Simulation summary

compound; method; remark; thermochemical threshold Eth(0 K) [eV]
the gas-phase ion-pair formation e⁻ + HfCp2(OMe) → HfCp2⁺ + OCH3⁻ + e⁻; r2SCAN-D4//ωB97X-D3(BJ); not checked against measurements; 8.88
Cl⁻ production by DEA to gas-phase NH₂Cl with NH₂ as the neutral fragment; ωB97M-V//ωB97X-D3(BJ); not checked against measurements; -0.97